Simulation summary

Formula; Case; Method; Remark; Result
interstitial C solute at the Σ33 (-2 -13 5)/(-3 -3 2) asymmetric grain boundary of bcc Mo, θ = 33.6°; rank 16 among 76 sites, lowest MLIP energy first, solute density 0.72 nm⁻²; PBEsol + Landauer transport; the same calculation in r2SCAN missed its lab check on pure metals' clean boundaries; "solute-induced increase in specific grain boundary resistance 0.056 fΩ m²; Sharvin-corrected specific resistance 0.869 fΩ m²; electron reflection coefficient R (mean), (-2 -13 5) side incidence 52.6 %; electron reflection coefficient R (mean), (-3 -3 2) side incidence 51.8 %; Landauer G/A 0.6001 ×10¹⁵ S/m²"
Mg at the Σ9 (221)[1-10] symmetric tilt grain boundary in fcc Cu; substitutional solute on the Cu site, 5.21 atoms nm⁻²; PBEsol + Landauer transport; "the same calculation in r2SCAN missed its lab check on pure metals' clean boundaries; the solute changed the boundary's structure; may not be converged"; "solute-induced increase in specific grain boundary resistance -0.079 fΩ m²; Sharvin-corrected specific resistance 0.167 fΩ m²; electron reflection coefficient R (mean) 16.0 %; Landauer G/A 0.9576 ×10¹⁵ S/m²"
Cl substituting for Al at the Σ3 (111)[1-10] symmetric tilt grain boundary in CsCl-type RuAl; solute coverage of 1.62 nm⁻²; PBEsol + Landauer transport; "the same calculation in r2SCAN missed its lab check on pure metals' clean boundaries; may not be converged"; "solute-induced increase in specific grain boundary resistance 0.020 fΩ m²; Sharvin-corrected specific resistance 1.51 fΩ m²; electron reflection coefficient R (mean) 67.6 %; Landauer G/A 0.4474 ×10¹⁵ S/m²"
H segregated to the Σ11 (113)[1-10] symmetric tilt GB in face-centred cubic Rh; solute in interstitial positions, 2.78 per nm² of boundary area; LAK + Landauer transport; the same calculation in r2SCAN missed its lab check on pure metals' clean boundaries; "solute-induced increase in specific grain boundary resistance 0.009 fΩ m²; Sharvin-corrected specific resistance 0.196 fΩ m²; electron reflection coefficient R (mean) 31.8 %; Landauer G/A 1.626 ×10¹⁵ S/m²"
B-doped (10-13)[1-210] symmetric tilt grain boundary in hcp Ru; solute in interstitial positions, 2.25 per nm² of boundary area; r2SCAN + Landauer transport; "this method missed its lab check on pure metals' clean boundaries; may not be converged"; "solute-induced increase in specific grain boundary resistance 0.032 fΩ m²; Sharvin-corrected specific resistance 0.351 fΩ m²; electron reflection coefficient R (mean) 38.1 %; Landauer G/A 1.088 ×10¹⁵ S/m²"
Cl substituting for Ti at the (011) twin boundary in C54 TiSi2; 0.88 solute atoms per nm², with a the shortest axis and c the longest; LAK + Landauer transport; "the same calculation in r2SCAN missed its lab check on pure metals' clean boundaries; may not be converged"; "solute-induced increase in specific grain boundary resistance 0.495 fΩ m²; Sharvin-corrected specific resistance 1.31 fΩ m²; electron reflection coefficient R (mean) 44.6 %; Landauer G/A 0.3410 ×10¹⁵ S/m²"
Al at the Σ9 (221)[1-10] symmetric tilt grain boundary in fcc Ir; substitutional solute on the Ir site, 2.25 atoms nm⁻²; LAK + Landauer transport; "the same calculation in r2SCAN missed its lab check on pure metals' clean boundaries; may not be converged"; "solute-induced increase in specific grain boundary resistance 0.195 fΩ m²; Sharvin-corrected specific resistance 0.869 fΩ m²; electron reflection coefficient R (mean) 62.6 %; Landauer G/A 0.7203 ×10¹⁵ S/m²"
interstitial C at the Σ11 (113)[1-10] symmetric tilt grain boundary in L12 Al3Sc; 1.81 solute atoms/nm²; r2SCAN + Landauer transport; "this method missed its lab check on pure metals' clean boundaries; may not be converged"; "solute-induced increase in specific grain boundary resistance 0.25 fΩ m²; Sharvin-corrected specific resistance 1.99 fΩ m²; electron reflection coefficient R (mean) 53.2 %; Landauer G/A 0.2679 ×10¹⁵ S/m²"
S substituting for Ni at the Σ3 (111)[1-10] symmetric tilt grain boundary in CsCl-type NiAl; 7.04 solute atoms per nm²; r2SCAN + Landauer transport; "this method missed its lab check on pure metals' clean boundaries; the solute changed the boundary's structure; the solute may have parted the grains; may not be converged"; "solute-induced increase in specific grain boundary resistance 4.95 fΩ m²; Sharvin-corrected specific resistance 5.65 fΩ m²; electron reflection coefficient R (mean) 85.9 %; Landauer G/A 0.1521 ×10¹⁵ S/m²"
S_Mo at the (112)[1-10] STGB in C11b MoSi2; 2.44 solute atoms/nm²; r2SCAN + Landauer transport; "this method missed its lab check on pure metals' clean boundaries; the functionals differ widely on the added resistance; may not be converged; sensitive to the cell, as the crystal has few channels"; "solute-induced increase in specific grain boundary resistance -0.5 fΩ m²; Sharvin-corrected specific resistance 14.4 fΩ m²; electron reflection coefficient R (mean) 65.1 %; Landauer G/A 0.04533 ×10¹⁵ S/m²"
interstitial B at the Σ9 (221)[1-10] symmetric tilt grain boundary in fluorite CoSi2; 0.79 solute atoms/nm²; r2SCAN + Landauer transport; "this method missed its lab check on pure metals' clean boundaries; may not be converged"; "solute-induced increase in specific grain boundary resistance -0.14 fΩ m²; Sharvin-corrected specific resistance 1.84 fΩ m²; electron reflection coefficient R (mean) 59.9 %; Landauer G/A 0.3259 ×10¹⁵ S/m²"
Ni at the Σ7(321)[-111] symmetric tilt GB in bcc W; substitutional solute on the W site, 5.32 atoms nm⁻²; r2SCAN + Landauer transport; "this method missed its lab check on pure metals' clean boundaries; the solute changed the boundary's structure; may not be converged"; "solute-induced increase in specific grain boundary resistance 0.4 fΩ m²; Sharvin-corrected specific resistance 1.58 fΩ m²; electron reflection coefficient R (mean) 56.7 %; Landauer G/A 0.3596 ×10¹⁵ S/m²"